Formula & Symmetry & System & Method & Remark & Result \\
\hline
Si(100)-2×1 with the dangling bond of every dimer atom saturated by one F & - & etch step (*Si)2(*SiF)SiF + H2O(g) → (*Si)2SiF(OH) + *SiHF (H2O breaking the Si-Si dimer bond), 1.18 nm² cell & r2SCAN+rVV10 & this method missed its lab check on barriers & activation barrier relative to the adsorbed reactants 1.22 eV \\
interstitial C near the interface between nitrided SiO$_2$ and the polar faces of 4H-SiC & - & 5.5 Å into the amorphous SiO2 from interface 1, the Si face, (0001), of 4H-SiC against nitrided SiO2, bonded to 1 O + 1 Si at charge +2, bonded to 1 O + 2 Si at charge -1, Fermi level at the VBM of 4H-SiC, against graphite & r2SCAN & one site in one model; includes a wider rearrangement of the stack; the defect moves or rebonds away from this site; not checked against measurements & ΔH$_f$ (q = -1) 6.88 eV \\
amorphous In-Ga-Zn oxide (In:Ga:Zn = 10:1:1) & - & O atom (bonded to 1 In and 2 Ga; 3.81 Å from the defect) at an O vacancy with one H 2.3 Å away (charge -1; as H on metal; the missing O was bonded to 3 In; the metals nearest to the vacant site are In at 1.5 Å, In at 1.9 Å, In at 2.3 Å, In at 3.1 Å and In at 3.5 Å) & LAK on r2SCAN geometries & such values missed their lab check; a learned potential made the glass; it may ionize in a larger cell; metals trap two of the electrons, and in HSE06 such forms are almost never as stable as charge +1 & NQCC C_Q for ¹⁷O 4.98 MHz \\
the reaction Ni(CH2CHCH2)(Cp)* → Ni(Cp)* + CH2CHCH2* on Si-terminated NiSi2(111) precovered with 2.6 N(CH3)2 per nm² & - & 1.15 nm² cell & harmonic transition-state theory on RPBE//rev-vdW-DF2 & may be too fast, as any rise to the separated fragments isn't counted & log10 of the reactive sticking probability at 300 °C, assuming no blocking by the layer -15.0 \\
amorphous InGaO_x (In/Ga = 2/1) & - & O atom (bonded to 2 In and 2 Ga at 1.89 to 2.56 Å), defect-free, quenched sample 7 & HSE06 on r2SCAN geometries & such values missed their lab check; a learned potential made the glass & NQCC C_Q for ¹⁷O -1.18 MHz \\
reaction of PtCl2(CO)2 with SiHCl3 to form Pt(SiCl3)Cl(CO)2 and HCl in the gas phase & - & - & CCSD(T)//ωB97X-D3(BJ) & not checked against measurements; a lower saddle may exist; its basis overbinds saddles with such heavy atoms, so the barrier is probably too low & 298 K enthalpy of the transition structure for elementary step 1 of 2 on the singlet PES relative to infinitely separated reactants 122.9 kJ/mol \\
vacuum-separated Hf$_{0.5}$Zr$_{0.5}$O$_2$ (100) slab containing 8 cation planes and constructed from the tetragonal structure (space group P42/nmc) & - & indexed on a 3.6 × 3.6 × 5.2 Å cell, Hf and Zr in alternate planes, with 3 HF taken up on each face per 37 Å² cell & r2SCAN+rVV10 & not checked against measurements; it may have no barrier to the lower form; sensitive to the arrangement of H; only metastable & average Bader charge per cation in cation layer 1 from the higher-E$_{vac}$ surface 2.70 e; average Bader charge per cation in cation layer 2 from the higher-E$_{vac}$ surface 2.70 e; average Bader charge per cation in cation layer 3 from the higher-E$_{vac}$ surface 2.68 e; average Bader charge per cation in cation layer 4 from the higher-E$_{vac}$ surface 2.68 e; average Bader charge per cation in cation layer 5 from the higher-E$_{vac}$ surface 2.68 e; average Bader charge per cation in cation layer 6 from the higher-E$_{vac}$ surface 2.67 e \\
aqueous-phase rupture of the Si–O linkage by H$_3$PO$_4$ in gallium silicate modeled as the cluster SiF$_3$-OGa(OH)$_2$(H$_2$O) & - & 3 further explicit waters, etchant at 1 mol/L, associative path & PBE0-D3(BJ)/SMD//B3LYP-D4 & this method missed its lab check; the metal has fewer neighbors than in many solids, so may react far more easily than its film; the metal may hold too few waters; forms with a further bridge, which can be much lower, were left out & Δ‡G at 25 °C (greatest increase from the reactants or any preceding local minimum) 34.2 kJ/mol; lg(k/s⁻¹) per bond from Eyring theory at 25 °C and c(etchant) = 1 mol/L 6.8 \\
SiH3N(CH3)2 adsorbed on Si-terminated MnP-type RhSi(011) (axes b < a < c) precovered with 7.6 Cl per nm² & - & 1.58 nm² cell & rev-vdW-DF2 & the layer rearranges into a higher form than its reference, and a lower one may exist & d(N_ads–Si_surf), shortest 1.93 Å; d(Si_ads–Rh_surf), shortest 2.44 Å; shortest Si_ads–Si_surf distance 2.90 Å; d(H_ads–Rh_surf), shortest 1.69 Å; length of the C–N bond in the adsorbed state 1.50 Å; length of the N–Si bond in the adsorbed state 1.89 Å \\
germanium vacancy near the interface of HfO$_2$/SiO$_2$ on Si$_{0.75}$Ge$_{0.25}$(001) coherently strained to Si & - & 4.5 Å into the Si0.75Ge0.25 from interface 4, the lower (001) face of Si0.75Ge0.25 against SiO2, at a site bonded to 1 Ge + 3 Si, Fermi level at the VBM of Si0.75Ge0.25, against Ge & HSE06 & one site in one model; a nearby site is lower; a lower state of another sort isn't counted; not checked against measurements & ΔH$_f$ (q = 0) 3.75 eV \\
reaction SiH$_3$Cl* → SiH$_3$* + Cl* on Ni-terminated δ-Ni$_2$Si(100) (axes b < a < c) precovered with 2.9 PF$_3$ per nm² & - & 1.05 nm² cell & optB88-vdW//rev-vdW-DF2 & the same calculation in rev-vdW-DF2 missed its lab check on clean surfaces' barriers; an adsorbed state may be short-lived; it may split as it lands; the barrier may be too high, as the path starts above the reactants' lowest state; the layer rearranges into a higher form than its reference, and a lower one may exist & activation energy (E$_a$) relative to the adsorbed reactant state 0.66 eV \\
monoclinic zirconia & P2$_1$/c & Ga–Nb complex (Ga$_\text{Zr}$–Nb$_\text{Zr}$), charge -1, spin 1/2, about C1 symmetry, nucleus: O with 3 Zr at 2.15 to 2.27 Å and 1 Nb at 2.19 Å, 2.19 Å from the atom with the most spin & r2SCAN on HSE06 geometries & in a test radical the isotropic part was over 25% off the all-electron value & ¹⁷O hyperfine coupling (A$_{xx}$ + A$_{yy}$ + A$_{zz}$)/3 -2.07 MHz; ¹⁷O dipolar hyperfine coupling T (A∥ = a$_{iso}$ + 2T) -3.90 MHz \\
gaseous MoCp(allyl) & - & name: (allyl)(cyclopentadienyl)molybdenum & binary-encounter-Bethe (BEB) theory on Hartree-Fock orbitals with an ωB97M-V threshold & not checked against measurements; a ground state's spin is unsure & electron-impact ionisation rate coefficient for Maxwellian electrons at kT = 2 eV 1.7e-15 m³/s \\
4H-SiC & P63mc & Rh on Si's site, 4H polytype, charge -2, spin 3/2, on the hexagonal site of Si, about C3v symmetry, nucleus: Si with 4 C at 1.83 to 1.90 Å, 3.08 Å from the atom with the most spin, mean of 3 alike & HSE06 & the isotropic part lacks core polarization & ²⁹Si HFC A$_{xx}$ (principal value of smallest magnitude) -2.96 MHz; ²⁹Si hyperfine parameter A$_2$ (principal values ordered by magnitude) -3.40 MHz; largest-magnitude principal component of A(²⁹Si) -3.57 MHz \\
palladium silicide & P$\bar{6}$2m & Fe2P-type structure, in tension along [0001], other stresses relaxed & RPBE & not checked against measurements; in r2SCAN an instability sets in before the peak & engineering strain corresponding to the ideal tensile strength 40 % \\
Bi_1 on monolayer MoSe$_2$ & - & - & transition-state theory on HSE06//r2SCAN+rVV10 with r2SCAN+rVV10's prefactor & the same calculation in r2SCAN+rVV10 missed its lab check on barriers; only a scale, as the barrier is under 3 kT & per-path rate constant for hopping in the lowest-barrier direction at 25 °C 3.6e+11 s⁻¹; per-path rate constant for hopping in the lowest-barrier direction at 100 °C 3.8e+11 s⁻¹; per-path rate constant for hopping in the lowest-barrier direction at 250 °C 4.1e+11 s⁻¹; per-path rate constant for hopping in the lowest-barrier direction at 400 °C 4.2e+11 s⁻¹ \\